DFT results

Compound & Symmetry & Case & Theory & Remark & Result \\
\hline
HfZrO4 & P21 & - & r2SCAN & doubtful: it includes the strain energy of another functional's geometry & formation energy from the elements -3.84 eV per atom \\
Ba2ZrTiO6 & P4/mmm & -2% biaxial strain in the (001) plane & rigid-ion Morse (force field) & - & average volume per atom 13.4 Å³/atom \\